Calculated properties

HSE06 predicts that parascandolaite (potassium trifluoromagnesate) (wavelength: 165) has a 165 nm refractive index calculated with the HSE06 hybrid functional of 1.48 and a HSE06 birefringence at 165 nm of 0.000.